trigonal SiTe (P-3m1), nanosheet, 2 layers by r²SCAN+rVV10 -> work function φ 3.87 eV
Ga8Te5Se2S (Pm) by PBEsol0 -> calculated bandgap energy 1.73 eV
BiTeS (C2/m), (010) surface, 8.5 Å film by DFT-HSE06 (remark: doubtful: it includes the strain energy of another functional's geometry) -> surface energy 0.22 J m-2
orthorhombic Sc2Te3 (Fddd), (001) face, 12.2 Å film by DFT-HSE06 -> surface energy 0.32 J m-2
monoclinic Ag2GeTe3 (Cm), Ag_Ge^{×}, 30-atom cell, from the pure elements by MS-PBEl (remark: doubtful: it includes the strain energy of another functional's geometry) -> E_f 0.49 eV
beta-cristobalite SiO2 (I-42d) by HISS -> calculated max. energy gap near EF 8.539 eV, calculated HOMO-LUMO energy gap ΔEHL 8.539 eV [lab value: SiO2 (phase not stated): band gap = 9.0 eV (300 K)]
tetragonal In2Ba3O5Cl2 (I4/mmm), S_Cl, 1 in 4 by rev-vdW-DF2 (remark: doubtful: the moment doesn't fit the electron count, so bands are partly filled on this k-mesh) -> M_tot per cell 0.751 Bohr magnetons, largest local spin magnetic moment μ_spin 0.259 Bohr magnetons
monoclinic HgAg2GeS3Te (Cm), P_Te, 1 in 4 by DFT-r2SCAN -> lattice parameter a 8.278 Å, length of lattice vector b 7.971 Å, lattice parameter c 7.184 Å, average distance from the dopant site to its 4 nearest neighbors 2.419 Å, ΔV_atom/V_atom -2.257 %
rhombohedral Al2CuNiPt2 (R3m), Vac_Cu^{×}, 24-atom cell, from the pure elements by DFT-HSE06 (remark: doubtful: it includes the strain energy of another functional's geometry) -> E_f 0.91 eV
orthorhombic CuPtLa2Mg4 (Amm2), (010) face, 10.8 Å film by optB86b-vdW (remark: doubtful: it includes the strain energy of another functional's geometry) -> surface energy 1.11 J m-2
delafossite GaCuO2 (R-3m), Cr_Cu, 14.3% Cr by DFT-r2SCAN -> lattice parameter a 2.967 Å, lattice parameter c 17.30 Å, average distance from the dopant site to its 2 nearest neighbors 1.962 Å, ΔV_atom/V_atom 0.973 %
rhombohedral Li2RbSbBr6 (R-3), Sn_Sb, 1 in 4 by HISS -> calculated max. energy gap near EF 2.036 eV, calculated HOMO-LUMO energy gap ΔEHL 1.007 eV, M_tot per cell 1 Bohr magnetons, largest local spin magnetic moment μ_spin 0.292 Bohr magnetons
chalcopyrite AlAgSe2 (I-42d), Co_Al, 10% Co by DFT-PBEsol (remark: doubtful: the moment doesn't fit the electron count, so bands are partly filled on this k-mesh) -> M_tot per cell 3.551 Bohr magnetons, largest local spin magnetic moment μ_spin 2.168 Bohr magnetons
Mn3Ni2 (P4/mmm), (001) surface, 7.6 Å film by AM05 (remark: doubtful: it includes the strain energy of another functional's geometry) -> surface energy 3.04 J m-2
hexagonal Rh3Ir3Ti2 (P-6m2), Vac_Ti^{×} (site 1 of 2), 24-atom cell by DFT-r2SCAN -> average outward movement of the atoms coordinating the defect site -0.036 Å, largest atomic shift in the host crystal 0.086 Å
monoclinic ordered Mg0.5Cd0.5Se0.625Te0.375 (Pm), In_Mg (site 2 of 4), 1 in 8 by DFT-r2SCAN -> lattice parameter a 7.600 Å, length of lattice vector b 4.441 Å, lattice parameter c 14.42 Å, average distance from the dopant site to its 4 nearest neighbors 2.814 Å, ΔV_atom/V_atom 1.403 %